1. Sc2AsPO8 [I-4m2, tetragonal]: optB88-vdW incompressibility 157 GPa
2. ScIn3O6 [R3]: MACE-MPA-0+D3(BJ) (machine-learned potential) incompressibility 163 GPa